DFT results

According to RPBE on r²SCAN geometries, Zn in solid solution in divanadium nitride (V2N) (P-31m, No. 162) (rich limits set by the pure elements or spontaneous vacancies, ignoring other compounds) (remark: the same calculation in r2SCAN missed its lab check; this route is in doubt) has an equilibrium activation energy of diffusion by V vacancies, from its most stable site (V-rich) of 4.85 eV and an equilibrium activation energy of diffusion by V vacancies, from its most stable site (N-rich) of 3.57 eV.